[DFT (PBEsol)] beta-NiAs2, (100) surface plane, 4.7 Å thick film: surface energy = 1.6 J m⁻²